DFT results

LaTh5N6 (C2/m, no. 12) / r²SCAN / distance between the nearest thorium and nitrogen atoms 2.50 Å / distance between the nearest lanthanum and nitrogen atoms 2.68 Å
C10H15Br2Cl3O (P21, no. 4) / r2SCAN+rVV10 / distance between the nearest hydrogen and oxygen atoms 0.97 Å / distance between the nearest carbon and hydrogen atoms 1.08 Å / shortest C–C bond length 1.33 Å / distance between the nearest carbon and chlorine atoms 1.74 Å / distance between the nearest carbon and bromine atoms 1.97 Å
Mg2Pd8Al (C2/m, no. 12) / r²SCAN / distance between the nearest palladium and aluminum atoms 2.60 Å / distance between the nearest magnesium and palladium atoms 2.64 Å / shortest Pd–Pd bond length 2.70 Å
BaMg3Ge2 (C2/m, no. 12) / r²SCAN / distance between the nearest magnesium and germanium atoms 2.69 Å / distance between the nearest barium and germanium atoms 3.43 Å
AgPdAuO4 (Imma, no. 74) / r²SCAN / distance between the nearest palladium and oxygen atoms 2.01 Å / distance between the nearest gold and oxygen atoms 2.05 Å / distance between the nearest silver and oxygen atoms 2.19 Å
bismuth oxysulfide (P-3m1, no. 164) / r²SCAN / distance between the nearest bismuth and oxygen atoms 2.32 Å / distance between the nearest bismuth and sulfur atoms 2.97 Å
CuInZrTe2S (Cmcm) / r²SCAN / distance between the nearest copper and sulfur atoms 2.33 Å / distance between the nearest copper and tellurium atoms 2.59 Å / distance between the nearest zirconium and sulfur atoms 2.65 Å / distance between the nearest indium and sulfur atoms 3.16 Å
Rb2KZnF6 (I4/m, no. 87) / r²SCAN / distance between the nearest zinc and fluorine atoms 1.92 Å / distance between the nearest potassium and fluorine atoms 2.49 Å / distance between the nearest rubidium and fluorine atoms 2.95 Å
Sr2Ni5Ge4 (C2/m) / r²SCAN / distance between the nearest nickel and germanium atoms 2.28 Å / shortest Ni–Ni bond length 2.42 Å / distance between the nearest strontium and germanium atoms 3.19 Å
At3Cl2 (P1, no. 1) / r2SCAN+rVV10 / distance between the nearest astatine and chlorine atoms 2.52 Å / shortest At–At bond length 2.95 Å
Ba2MgZn (P4/mmm, no. 123) / r²SCAN / distance between the nearest barium and magnesium atoms 3.66 Å / distance between the nearest barium and zinc atoms 3.66 Å
YCo5P3 (Cmcm, no. 63) / r²SCAN / distance between the nearest cobalt and phosphorus atoms 2.11 Å / distance between the nearest yttrium and phosphorus atoms 3.00 Å
La2CuTe4 (P21, no. 4) / r2SCAN+rVV10 / distance between the nearest copper and tellurium atoms 2.58 Å / distance between the nearest lanthanum and tellurium atoms 3.18 Å / shortest Te–Te bond length 3.20 Å
NaYbF4 (P1, no. 1) / r²SCAN / distance between the nearest sodium and fluorine atoms 2.22 Å / distance between the nearest ytterbium and fluorine atoms 2.25 Å
TmNiGe3 (Cmmm, no. 65) / r²SCAN / distance between the nearest nickel and germanium atoms 2.26 Å / distance between the nearest thulium and germanium atoms 3.04 Å
Ca2Rh4PdSb3 (P-4m2, no. 115) / r²SCAN / distance between the nearest rhodium and antimony atoms 2.52 Å / distance between the nearest rhodium and palladium atoms 2.64 Å / distance between the nearest calcium and rhodium atoms 3.20 Å